HSE06 hybrid DFT run on monoclinic HfO2, point defect Mo_Hf, M_tot = 0 μ_B at q = +2, M_tot = 1 μ_B at q = +1 (remark: such values missed their lab check) finished: emission linewidth at 0 K for electron capture by the +2 charge state = 0.55 eV
HISS run on beta-Si3N4 in No. 176, point defect Ge_N, on N bonded to 3 Si at 1.74 Å on average, magnetization 0 μB per cell at charge +3 and 1 μB per cell at charge +2, not the lowest-energy form at charge +2 (remark: it has rearranged away from the named sites; one charge is never the lowest (negative U); such values missed their lab check) finished: emission linewidth at 0 K for electron capture by the +3 charge state = 0.52 eV
DD-r2SCAN run on bixbyite In2O3 in No. 206, point defect Be_In, on In bonded to 6 O at 2.19 Å on average, magnetization 1 μB per cell at charge 0 and 0 μB per cell at charge -1 (remark: the same atoms are lower as another defect; the host also self-traps holes; such values missed their lab check) finished: free-to-bound emission linewidth at 0 K (hole capture in charge state -1) = 0.45 eV
DD-r2SCAN run on wurtzite GaN, point defect Fe_Ga, M_tot = 5 μ_B at q = 0, M_tot = 4 μ_B at q = -1 (remark: this level is far from its measurements; such values missed their lab check) finished: free-to-bound emission linewidth at 0 K (hole capture in charge state -1) = 0.48 eV
HISS run on beta-Ga2O3, point defect Cu_Ga, on Ga bonded to 6 O at 2.00 Å on average, magnetization 2 μB per cell at charge 0 and 1 μB per cell at charge -1 (remark: such values missed their lab check) finished: emission linewidth at 0 K for electron capture by the 0 charge state = 0.59 eV
r2SCAN meta-GGA run on α-Al2O3 in R-3c, vacancy of Al, net spin 1 μB at charge -2 and 0 μB at charge -3 (remark: less sure for a partly filled level; such values missed their lab check) finished: emission linewidth at 0 K for electron capture by the -2 charge state = 0.56 eV, free-to-bound emission linewidth at 0 K (hole capture in charge state -3) = 0.53 eV
HSE06 hybrid DFT run on wurtzite AlN, point defect Ni_Al, M_tot = 2 μ_B at q = -1, M_tot = 1 μ_B at q = -2 (remark: such values missed their lab check) finished: free-to-bound emission linewidth at 0 K (hole capture in charge state -2) = 0.52 eV
HSE06 hybrid DFT run on diamond cubic Si in Fd-3m, Al on Si's site next to Au on Si's site, net spin 1 μB at charge +1 and 2 μB at charge 0 (remark: the spin is unsure; such values missed their lab check) finished: emission linewidth at 0 K for electron capture by the +1 charge state = 0.09 eV, free-to-bound emission linewidth at 0 K (hole capture in charge state 0) = 0.05 eV
HISS run on 4H-SiC in No. 186, point defect Co_Si, at the h site of Si, total magnetic moment 4 μ_B for q = -1 and 3 μ_B for q = -2 (remark: the spin is unsure; such values missed their lab check) finished: emission linewidth at 0 K for electron capture by the -1 charge state = 0.39 eV, free-to-bound emission linewidth at 0 K (hole capture in charge state -2) = 0.39 eV
r2SCAN meta-GGA run on cubic BAs in No. 216, point defect Co_B, M_tot = 2 μ_B at q = 0, M_tot = 3 μ_B at q = -1 (remark: such values missed their lab check) finished: emission linewidth at 0 K for electron capture by the 0 charge state = 0.11 eV, free-to-bound emission linewidth at 0 K (hole capture in charge state -1) = 0.07 eV
HISS run on monoclinic ZrO2 in No. 14, point defect Os_Zr, overall spin moment 0 μB when the defect charge is -2, 1 μB when it is -3, metastable arrangement when it is -2 (remark: a lower electronic state was found; one charge is never the lowest (negative U); one vibration describes it poorly; the host also self-traps holes; such values missed their lab check) finished: free-to-bound emission linewidth at 0 K (hole capture in charge state -3) = 0.39 eV
r2SCAN meta-GGA run on quartz (SiO2) in No. 154, point defect C_O, M_tot = 2 μ_B at q = 0, M_tot = 1 μ_B at q = -1 (remark: such values missed their lab check) finished: emission linewidth at 0 K for electron capture by the 0 charge state = 0.67 eV, free-to-bound emission linewidth at 0 K (hole capture in charge state -1) = 0.67 eV
HSE06 hybrid DFT run on zinc-blende SiGe in F-43m, Pt on Si's site, an ordered alloy, net spin 2 μB at charge 0 and 1 μB at charge -1 (remark: the same atoms are lower as another defect; the spin is unsure; such values missed their lab check) finished: emission linewidth at 0 K for electron capture by the 0 charge state = 0.09 eV, free-to-bound emission linewidth at 0 K (hole capture in charge state -1) = 0.10 eV
r2SCAN meta-GGA run on zinc-blende InP, point defect Fe_In, M_tot = 5 μ_B at q = 0, M_tot = 4 μ_B at q = -1 (remark: this level is far from its measurements; such values missed their lab check) finished: emission linewidth at 0 K for electron capture by the 0 charge state = 0.11 eV, free-to-bound emission linewidth at 0 K (hole capture in charge state -1) = 0.11 eV